| Formula | Symmetry | System | Method | Remark | Electron effective mass [m_e] |
|---|---|---|---|---|---|
| rhombohedral LaGaO3 | R-3c | +1.5% biaxial strain in the (0001) plane | DFT-PBEsol | - | 0.49 |
| orthorhombic CdZnSnO₄ | Pmma | under biaxial strain of -1.6% in the (001) plane | DFT-PBE | - | 0.15 |
| TiGeSi4N8 | F-43m | - | DFT-PBE | doubtful | 5.06 |
| rhombohedral NaPO₃ | R3m | - | rev-vdW-DF2 | - | 0.58 |